Calculated properties

1. clean Si(001)-2×1 whose outermost atomic layer is Ge, neutral C atom on Si's site, A = 2.36 nm² per surface cell: r2SCAN+rVV10 mean length of the C atom's bonds to the host (in the ninth atomic layer) 2.01 Å
2. amorphous In-Ga-Zn oxide (In:Ga:Zn = 5:1:3), O atom (neighbours Zn at 1.84 Å (which has 3 O), Zn at 2.01 Å (5 O), In at 2.18 Å (6 O), In at 2.22 Å (6 O); 3.13 Å from the defect) at an O vacancy (charge +2; the missing O was bonded to 1 Ga and 2 Zn; nearest metals Zn at 2.4 Å, Zn at 2.5 Å, Ga at 2.7 Å, In at 2.9 Å and Ga at 3.4 Å): LAK with a full core hole on r2SCAN geometries (remark: such values missed their lab check; a learned potential made the glass) O K-edge XAS onset shift vs. the same atom in the defect-free structure -0.97 eV, ΔE_centroid (O K-edge XAS, relative to the same atom without the defect) 0.07 eV
3. H⁺ fragment ion production via e⁻ + C2H5I → CH2ICH2 + H⁺ + 2e⁻ in the gas phase, parent molecule: iodoethane: r2SCAN-D4//ωB97X-D3(BJ) thermodynamic threshold (T = 0 K) 17.41 eV
4. otherwise clean Si(001)-2×1, with its top layer of Ge, reaction BH2* → BH* + H* (decomposition of an adsorbed fragment; the group's H moves to a surface Ge atom that is three or more bonds from its site, and its B atom bonds to a surface Ge atom that is bonded to its site) at the two atoms of one dimer (Ge-BH2 and Ge-H), 2.36 nm² cell: r2SCAN+rVV10 (remark: the surface rearranged as it relaxed) zero-point energy correction to the activation energy -0.12 eV, change in zero-point energy on reaction -0.05 eV
5. BN (boron nitride) in No. 216, lithium interstitial, charge state +1, free-carrier scattering neglected: r2SCAN + T-matrix and Boltzmann transport (remark: this method missed its lab check on dopants that give free carriers; the defect's scattering is probably a little low) defect concentration nd that lowers κL by 10% at room temperature 2.6e+19 cm⁻³, defect concentration nd that lowers κL by 50% at room temperature 4.8e+20 cm⁻³
6. H-passivated Si(001)-2×1, reaction GeCl2(g) + H* → GeHCl2* (insertion in a surface bond) at a surface Si atom, in-plane supercell area of 2.36 nm²: transition-state theory on HSE06-D3(BJ)//r2SCAN+rVV10 (remark: not checked against measurements) base-10 log of the elementary-step rate constant, in s⁻¹, from the adsorbed initial state at 800 °C 7.1, base-10 log of the elementary-step rate constant, in s⁻¹, from the adsorbed initial state at 1000 °C 7.9
7. an isolated pair of neutral Sr and Hf atoms, lowest electronic state found: scalar-relativistic r2SCAN energy spacing of the two most stable electronic configurations identified at an interatomic distance of 1.1 Å 0.84 eV, energy spacing of the two most stable electronic configurations identified at an interatomic distance of 1.2 Å 0.02 eV, energy spacing of the two most stable electronic configurations identified at an interatomic distance of 1.3 Å 0.48 eV, energy spacing of the two most stable electronic configurations identified at an interatomic distance of 1.4 Å 0.78 eV, energy spacing of the two most stable electronic configurations identified at an interatomic distance of 1.5 Å 0.76 eV, energy spacing of the two most stable electronic configurations identified at an interatomic distance of 1.6 Å 0.66 eV
8. the gas-phase dissociation TiI⁻ → Ti + I⁻: ωB97M-V//ωB97X-D3(BJ) (remark: not checked against measurements; a ground state's spin is unsure) dissociation energy D_0 1.23 eV
9. a-Si:H with C_H = 10 at.% (simulation cell: H12Si108), one N2 molecule, bottleneck of one supercell, 11-atom Si ring, centered 1.91 Å from the nearest atom of the pristine host, shortest guest–host distance 2.22 Å for N···H: transition-state theory on r2SCAN+rVV10 (remark: not checked against measurements; a learned potential made the glass; bonds of the glass change; for the intact gas, which may also react with the glass; the gas is partly an ion, which semilocal DFT favours; uncertain by an order of magnitude or more; a real film may be far more permeable) decimal logarithm of the permeability P (mol m⁻¹ s⁻¹ Pa⁻¹) of that simulation cell in the dilute-gas limit at 25 °C -80.0, decimal logarithm of the permeability P (mol m⁻¹ s⁻¹ Pa⁻¹) of that simulation cell in the dilute-gas limit at 200 °C -56.1, decimal logarithm of the permeability P (mol m⁻¹ s⁻¹ Pa⁻¹) of that simulation cell in the dilute-gas limit at 400 °C -44.0
10. reaction Al(N(CH3)2)(CH3)2* → Al(N(CH3)2)(CH3)* + CH3* on Mo(111): optB88-vdW//rev-vdW-DF2 (remark: this method puts whole depositions too far uphill) energy of reaction with all species adsorbed separately 0.06 eV
11. a-SiO2 (4.1 OH/nm²), bis(ethylcyclopentadienyl)ruthenium adsorbed on a full inhibitor layer of 2,2,6,6-tetramethyl-3,5-heptanedione (enol) (bound by Hthd + OH* → C11H19O2* + H2O; 1.4 per nm²), less one molecule per cell,, A = 1.45 nm² per cell: transition-state theory on HSE06-D3(BJ)//r2SCAN+rVV10 (remark: not checked against measurements; one patch of a glass that a learned potential made; the slab has a lower form; with estimated vibrations) Arrhenius activation energy for molecular desorption (250 °C) 0.97 eV, 150 °C rate constant for desorption as the intact molecule, as log10(k/s⁻¹) 6.7, 250 °C rate constant for desorption as the intact molecule, as log10(k/s⁻¹) 8.9, 350 °C rate constant for desorption as the intact molecule, as log10(k/s⁻¹) 10.4
12. adlayer of Cp on Al/Rh-terminated RhAl(110), in-plane cell area 1.01 nm²: RPBE//rev-vdW-DF2 (remark: not checked against measurements) integral formation energy per adsorbate at 1.0 nm⁻², CH4(g)/H2(g) references 6.52 eV, integral formation energy per adsorbate at 2.0 nm⁻², CH4(g)/H2(g) references 6.63 eV, integral formation energy per adsorbate at 3.0 nm⁻², CH4(g)/H2(g) references 6.83 eV, integral formation energy per adsorbate at 4.0 nm⁻², CH4(g)/H2(g) references 7.11 eV